Computed values

r2SCAN gives the (20-21) surface of hexagonal-diamond Ge [P63/mmc] a work function Φ of 4.61 eV. Experimentally, Ge (Fd-3m) has a work function of 4.5 eV (contact potential).

r2SCAN predicts that the (110) surface of ScPtAs [F-43m] has a work function Φ of 3.83 eV.

r2SCAN gives the (10-10) surface of ordered ZrSb0.5P0.5 [P63/mmc] a work function Φ of 4.21 eV.

r2SCAN predicts that the (010) surface of Ca3GeS2 [Cmcm] has a work function Φ of 1.99 eV.

r²SCAN+rVV10 gives the (310) surface of Na3In3Sn5 [P-43m] a work function Φ of 3.56 eV.

r2SCAN predicts that the (110) surface of PdTl [P213] has a work function Φ of 4.08 eV.

r2SCAN predicts that the (001) surface of Ba2SrTi2S6 [I4/mmm] has a work function Φ of 2.80 eV.

r2SCAN gives the (105) surface of Rh5BeAl4 [P4/mmm] a work function Φ of 4.86 eV.

r2SCAN gives the (100) surface of Co3NiPt4 [P4/mmm] a work function Φ of 4.76 eV.

r2SCAN gives the (130) surface of Ti2O3 [Immm] a work function Φ of 2.73 eV. When Ti2O3 (R-3c) is measured, the work function is 3.9 eV (single crystal, (10-12) face, UHV cleaved).

r2SCAN gives the (103) surface of MnFe2Pd [Immm] a work function Φ of 3.87 eV.

r2SCAN predicts that the (10-11) surface of Mn2Fe2Co [R-3m] has a work function Φ of 3.78 eV.

r2SCAN gives the (103) surface of LuMnCoSi2 [P4/nmm] a work function Φ of 4.03 eV.

r2SCAN gives the (10-11) surface of NbN [P-62m] a work function Φ of 3.91 eV. Experiment gives NbN (phase not stated) a work function of 3.92 eV.

r2SCAN gives the (111) surface of B2 TiCo [Pm-3m] a work function Φ of 3.62 eV.

r2SCAN gives the (210) surface of SnGe [Pnnm] a work function Φ of 4.58 eV.

r2SCAN predicts that the (011) surface of Sr2Ti2RuN5 [Immm] has a work function Φ of 2.42 eV.

r2SCAN predicts that the (112) surface of Mn4Ir3Ge [Pmmm] has a work function Φ of 4.68 eV.

r2SCAN predicts that the (01-2) surface of Sc2Fe [P-1] has a work function Φ of 3.04 eV.

r2SCAN gives the (01-12) surface of VCrAl [P-3m1] a work function Φ of 4.46 eV.

r2SCAN gives the (2-1-12) surface of Zr3O [P-31m] a work function Φ of 3.28 eV.

r2SCAN predicts that the (101) surface of Pt3Si [I4/mcm] has a work function Φ of 5.42 eV.

r2SCAN gives the (201) surface of Li2Mn2GaTe5 [C2] a work function Φ of 5.50 eV.

PBEsol gives the (001) surface of Ca6CoPd8Si3 [C2/m] (without spin polarization) a work function Φ of 2.78 eV.